DFT results

- β-N4Si3, Ti-P pair (Ti(Si)–P(Si)), in its lowest form at each charge: r²SCAN (remark: the supercell may bias an open shell's anisotropy; not checked against measurements) strain derivative of the formation energy in charge state 0 under tensile biaxial strain in the (001) plane -64 meV/%, rate of change of the formation energy with uniaxial-stress tensile strain along [100], q = 0, lowest value over orientations -59 meV/%, strain derivative of the defect formation energy for uniaxial stress along [100] (tensile strain positive), charge state 0, maximum over defect orientations 16 meV/%
- ferroelectric orthorhombic HfO2, vacancy-Y pair (V(O)–Y(Hf)), in its lowest form at each charge: DD-r2SCAN (remark: the supercell may bias an open shell's anisotropy; not checked against measurements) strain derivative of the formation energy in charge state 0 under tensile biaxial strain in the (001) plane -60 meV/%, formation energy change per unit tensile strain under [100] uniaxial stress, defect charge 0 -18 meV/%
- β-Ga2O3 (C2/m), Fe on Ga's site next to Hf on Ga's site, in its lowest form at each charge: DD-r2SCAN (remark: the supercell may bias an open shell's anisotropy; not checked against measurements) strain derivative of the formation energy in charge state 0 under tensile biaxial strain in the (001) plane -200 meV/%, formation energy change per unit tensile strain under [100] uniaxial stress, defect charge 0 -45 meV/%
- α-Al2O3, Zn-Ge pair (Zn(Al)–Ge(Al)), in its lowest form at each charge: r²SCAN (remark: the supercell may bias an open shell's anisotropy; not checked against measurements) linear strain dependence of the formation energy under in-plane biaxial tension on (001), defect charge +1, Fermi level pinned at the valence band edge -74 meV/%, minimum ∂E_form/∂ε over orientations, uniaxial tension along [100] with lateral relaxation, charge state +1, Fermi level at E_v -48 meV/%, maximum strain derivative of the defect formation energy over orientations, uniaxial tension along [100], charge state +1, Fermi level at the VBM -6 meV/%
- MgO (Fm-3m, #225), vacancy-Sc pair (V(Mg)–Sc(Mg)), in its lowest form at each charge: HSE06 (remark: the supercell may bias an open shell's anisotropy; not checked against measurements) (dE_f/dε_∥)_min over orientations, (001) biaxial strain, tension positive, q = 0 -95 meV/%, maximum dE_f/dε over defect orientations for biaxial tensile strain in the (001) plane, charge state 0 -51 meV/%, rate of change of the formation energy with uniaxial-stress tensile strain along [110], q = 0, lowest value over orientations -45 meV/%, strain derivative of the defect formation energy for uniaxial stress along [110] (tensile strain positive), charge state 0, maximum over defect orientations -24 meV/%